Simulation summary

r²SCAN gives the recoil ejection of F from the surface of Si(110) with an on-top H monolayer (one per top Si) in which F replaces H at an areal density of 7.2 nm⁻² (kick along the outward normal to the F atom, which has 1 F-Si bond to the surface and lies 0.03 Å below the highest atom, 1.25 nm² cell at 0 K) (remark: Bader's method divides the host's own bonds unreliably) a mean Bader charge ⟨q_Si⟩ of its bonding partners before the recoil of 0.89 e.